DFT results

compound, case, theory, remark, activation energy from the adsorbed state [eV], TS energy relative to isolated reactants [eV], reverse activation barrier with respect to the adsorbed final state [eV], "ΔE_overall (maximum of later-state minus earlier-state energy, incl. desorption) [eV]"
H/Ge(111) at a coverage of one H on every top-layer Ge atom, "etch step (*Ge)SiH3 + H2O(g) → *GeH + SiH3(OH)(g) (H2O breaking the last Si-Ge back bond), in-plane cell area of 1.25 nm²", r²SCAN+rVV10, this method missed its lab check on barriers, 1.20, 1.06, 1.64, 1.20
dimerized Si(100)-(2×1) with one terminal Si-H bond per dimer atom, "etch step (*Si)2(*SiH)Si• + C2F6(g) → (*Si)2(*SiH)SiF + CF3(CF2)(g) (the dangling bond taking F from C2F6), in-plane cell area of 1.18 nm²", RPBE//r²SCAN+rVV10, r2SCAN+rVV10 missed its lab check on barriers; semilocal DFT tends to lower or remove radicals' barriers, 0.91, 1.08, 1.45, 1.08